HSE06 ΔSCF on r2SCAN geometries run on zinc-blende AlAs, defect pair of a vacant arsenic site and arsenic-site carbon, charge +2, atom: Al with 1 C at 1.95 Å and 2 As at 2.46 Å, 1.9 Å from the defect (remark: such values missed their lab check, which had only other elements; one k-point can split like atoms by about 0.3 eV) finished: Al 2p core-level binding energy shift from the defect-free crystal = 1.12 eV
r2SCAN + T-matrix and Boltzmann transport run on wurtzite InN in P63mc, indium-site yttrium, neutral charge state, isotropic average (remark: this method missed its lab check) finished: threshold defect concentration (10% decrease in lattice thermal conductivity κ_lat, 300 K) = 2.6e+19 cm⁻³, threshold defect concentration (50% decrease in lattice thermal conductivity κ_lat, 300 K) = 3.8e+20 cm⁻³